First-principles data

At the r2SCAN+rVV10 level, Ba4Bi2O (I4/mmm) shows an E_form of -1.73 eV atom⁻¹.
At the r2SCAN+rVV10 level, the (001) face of Zr3Hg2H4 (I4/mmm) shows a work function of 4.29 eV.
At the r2SCAN level, the (103) face of PbCe2N2 (I4/mmm) shows a work function of 3.43 eV.
At the r2SCAN level, SnSe doped to 10^18.15 cm⁻³ with sodium, grown at 700 °C in 10^−2.5 bar of hydrogen with the anion chemical potential a fraction 1 of the way from the anion-poor to the anion-rich limit, and subsequently annealed at 275 °C shows a log₁₀(p/cm⁻³) of 20.40, a thermal ionisation energy of the acceptor of 0.00104 eV, a log10 of the compensating charge concentration in cm⁻³ of 15.57 and a supersaturation (μ − μ_sat) of -0.594 eV.
According to PBEsol, ZrO2: monoclinic ZrO2 with 2 C and 1 Y added, and 1 Zr removed, in charge state −1, structure 319a53 has an energy relative to the starting structure of -3.80 eV.
According to PBEsol, 1 µm of AlGa3As4, doped to 1e15 cm⁻³ has a formation energy relative to the binaries of 3.4 meV/atom.
According to r2SCAN+rVV10, HfW2Au (P4/nmm) has a ρ of 17.99 g/cc, a decomposition energy (negative if stable) of 68 meV/atom, a cohesive energy of 7.05 eV atom⁻¹ and a density of states at the Fermi level of 0.33 per eV per atom.
At the r2SCAN+rVV10 level, the (100) face of Ba2Pb2Ti3O10 (Fmm2) shows a valence band maximum below the vacuum level of 5.28 eV.
At the r2SCAN+rVV10 level, KLi5O3 (P21/m) shows an atomic volume of 10.2 A^3/atom.
At the r2SCAN level, Ru2GeSi (Fm-3m) shows a ρ of 9.67 g/cc, a decomposition energy (negative if stable) of 60 meV/atom, a cohesive energy of 5.68 eV atom⁻¹ and a density of states at the Fermi level of 0.14 per eV per atom.
According to PBE-D3, SiFI3 has a lattice energy E_latt of 69.3 kJ mol⁻¹ and a molar specific volume of 110 cm³/mol.
According to r2SCAN+rVV10, the (0001) face of KTa3SnSb4 (P6/mmm) (a different cut) has a surface energy γ of 0.24 J/m².
According to PBE, rock-salt zirconium monosulfide has a calculated bandgap energy of 0.00 eV. When it is measured, the band gap is 0 eV (NaCl type, a metal, no gap).
At the r2SCAN level, CsK3F4 (Pm-3m) shows an E_form of -2.85 eV atom⁻¹.
At the r2SCAN+rVV10 level, TiO(SeO4) (P4/n) shows an E_form of -1.76 eV atom⁻¹.
According to r2SCAN, TiFeOsSi (F-43m) has an E_form of -0.59 eV atom⁻¹.